Simulation summary

rSCAN run on barium strontium hafnium oxide (BaSrHf2O6) [Amm2] finished: atomic volume = 14 Å^3/atom
rVV10 run on TlSbSeTe [Pmm2] finished: atomic volume = 31 Å^3/atom
MS2 run on Pd2TeSe3 [P2_1], -2.25% (010) biaxial strain finished: electronic density of states near the Fermi level (within about 0.4 eV) = 0.539 states/eV per atom
HSE06@PBE run on MgSiAs2O8 [Amm2], -1% uniaxial strain along [010] finished: calculated lowest direct band-gap energy E_dir = 4.367 eV
PBEsol run on NdAuPb intermetallic [P6_3mc] finished: formation energy per atom = -0.6 eV atom⁻¹
SevenNet-l3i5 (machine-learned potential) run on AlBN2 [P-6m2] (remark: doubtful: it includes the strain energy of another functional's geometry) finished: formation energy per atom = -0.4 eV atom⁻¹
PBE+D3(BJ) run on antiperovskite La3AlC, +3% (001) biaxial strain finished: electronic density of states near the Fermi level (within about 0.2 eV) = 0.717 states/eV per atom, strain energy = 17.81 meV/atom, avg. in-plane stress (+ = tension) = 3.320 GPa
PBE run on hafnium nitride (HfN) [P6_3/mmc], -1% (0001) biaxial strain (remark: doubtful) finished: average Fermi velocity = 5.070 10⁵ m/s
PBE run on zinc antimonide (ZnSb2) [Pa-3] finished: frequency of the lowest Γ-point optical mode (negative values denote imaginary frequencies) = 31.51 1/cm
PBE run on YSc2InN4 [P2/m], +1% uniaxial strain along [001], other dimensions held finished: frequency of the lowest Γ-point optical mode (negative values denote imaginary frequencies) = 106.9 1/cm
PBEsol run on SnGeO4 [Cmmm], +2% (001) biaxial strain finished: calculated energy gap = 0.8 eV
PBEsol run on Mg3CdN2I2 [Cmm2], +2.4% uniaxial strain along [010], other dimensions held finished: strain energy = 4.756 meV/atom, tension-positive uniaxial stress = 2.874 GPa
TPSS run on VHfCN [R3m] finished: electronic density of states near the Fermi level (within about 0.2 eV) = 0.435 states/eV per atom, average Fermi velocity = 4.131 10⁵ m/s
HSE06 run on CdHgSeTe [P3m1] finished: calculated energy gap = 0.2 eV
PBE+D3(BJ) run on NbW2MoSe8 [P-6m2], -4.5% biaxial strain in the (0001) plane, other dimensions held finished: electronic density of states near the Fermi level (within about 0.4 eV) = 0.265 states/eV per atom, strain energy = 63.21 meV/atom, avg. in-plane stress (+ = tension) = -11.91 GPa
PBEsol run on zirconium titanium niobium nitride (ZrTiNbN3) [Imm2], +0.8% (001) biaxial strain finished: electronic density of states near the Fermi level (within about 0.2 eV) = 0.411 states/eV per atom